rev-vdW-DF2 predicts that an ordered monolayer of the sulfonic acid C6H6O3S (R-SO3H → RSO3* + H*, R = phenyl, H* on a surface anion) on pristine α-Al2O3(0001) (5.11 molecules per square nanometre, with 2 in the computational cell) (remark: includes a rearrangement of the surface) has an average number of bonds to the surface of 2 per molecule and a mean molecule–substrate oxygen–aluminum bond distance of 2.04 Å. rev-vdW-DF2 gives an ordered monolayer of the thiol C12H10S (R-SH → RS* + H*, R = biphenyl-4-yl, H* on a surface anion) on bare Cu2O(111) surface (3.23 molecules per square nanometre, with 1 in the computational cell) (remark: a non-stoichiometric surface may be more stable; includes a rearrangement of the surface) an average number of bonds to the surface of 2 per molecule and a mean molecule–substrate sulfur–copper bond distance of 2.19 Å. rev-vdW-DF2 predicts that an ordered monolayer of the carboxylic acid C13H10O2 (R-COOH → RCOO* + ½ H2, R = biphenyl-4-yl) on bare TiN(100) (3.74 molecules per nm², 1 per cell) has an average number of bonds to the surface of 2 per molecule and a mean molecule–substrate oxygen–titanium bond distance of 2.07 Å. rev-vdW-DF2 gives an ordered monolayer of the thiol C12H10S (R-SH → RS* + H*, R = biphenyl-4-yl, H* on a surface anion) on pristine m-HfO2(001) (2.53 molecules per square nanometre, with 2 in the computational cell) (remark: includes a rearrangement of the surface) an average number of bonds to the surface of 1 per molecule and a mean molecule–substrate sulfur–hafnium bond distance of 2.54 Å. rev-vdW-DF2 predicts that an ordered monolayer of the carboxylic acid C3H6O2 (R-COOH → RCOO* + ½ H2, R = ethyl) on clean W(110) single-crystal surface (4.04 molecules per square nanometre, with 2 in the computational cell) has an average number of bonds to the surface of 2 per molecule and a mean molecule–substrate oxygen–tungsten bond distance of 2.10 Å. rev-vdW-DF2 gives an ordered monolayer of the alkyne C8H6 (Si-H* + R-C≡CH → Si-CH=CHR*, R = phenyl) on Si(111) with every atop Si site capped by one H atom (3.91 molecules per square nanometre, with 2 in the computational cell) an average number of bonds to the surface of 1 per molecule and a mean molecule–substrate carbon–silicon bond distance of 1.87 Å. rev-vdW-DF2 gives an ordered monolayer of the carboxylic acid C3H6O2 (R-COOH → RCOO* + ½ H2, R = ethyl) on bare Cu(100) (5.26 molecules per nm², 2 per cell) an average number of bonds to the surface of 2.5 per molecule and a mean molecule–substrate oxygen–copper bond distance of 2.03 Å. rev-vdW-DF2 predicts that an ordered monolayer of the thiol C12H10S (R-SH → RS* + H*, R = biphenyl-4-yl, H* on a surface anion) on TiO2 (anatase, (101) surface, no adsorbates) (3.45 molecules per square nanometre, with 2 in the computational cell) (remark: protons moved, so the layer isn't quite the equation's product) has an average number of bonds to the surface of 1 per molecule and a mean molecule–substrate sulfur–titanium bond distance of 2.59 Å.